1. YAgS2 (P2/m, #10): SevenNet-0 (machine-learned potential) volume 23.8 Å^3/atom
2. CsRbBi2S4 (C2), (100) surface, 7.8 Å film: mBEEF E_vac − E_CBM 2.46 eV
3. ordered Ti0.5Hf0.5PtSe4 (P2/m, #10): LDA (remark: doubtful: it includes the strain energy of another functional's geometry) energy of mixing ΔE_mix (reference states: TiPt3Se8 and TiHf3Se8, both in space group P2/m) 55.89 meV atom⁻¹
4. CoPd3Ni4 (Pm, #6), neutral missing Ni atom (v(Ni)) (site 4 of 4), 32-atom supercell: r2SCAN electronic density of states near the Fermi level (within about 0.4 eV) 0.984 states/eV per atom, DOS spin polarization near EF -70.68 %, cell spin magnetic moment 23.68 μ_B, maximum local spin moment 2.171 μ_B